Computed values

At the rev-vdW-DF2//r2SCAN+rVV10 level, HfCl4 adsorbed on a full inhibitor layer of butanethiol (bound by BuSH + OH* → C4H9S* + H2O; 3.8 per nm²), less one molecule per cell, on hydroxylated monoclinic HfO₂(-111) surface with 2.3 terminal and 2.3 bridging OH groups per nm² (1.31 nm² cell) (remark: not checked against measurements) shows a molecular adsorption energy (negative if bound) of -1.65 eV.
At the rev-vdW-DF2//r2SCAN+rVV10 level, tris(cyclopentadienyl)lanthanum adsorbed on a full inhibitor layer of aniline (bound by aniline → C6H6N* + ½ H2; 2.7 per nm²), less one molecule per cell, on clean (110) facet of W (1.48 nm² cell) (remark: not checked against measurements) shows a molecular adsorption energy (negative if bound) of -1.67 eV.